rigid-ion Morse (force field) gives BaSrTi2O6 (Amm2, #38) (-1% uniaxial strain along [100]) (remark: doubtful) an E_strain of 0.556 meV per atom and a uniaxial stress (tension positive) of -1.498 GPa. PBE+D3 gives Ge3N4 (Fd-3m, #227) (on the lattice of Si3N4) a harmonic average of the effective mass of holes over crystal directions of 0.874 m_0.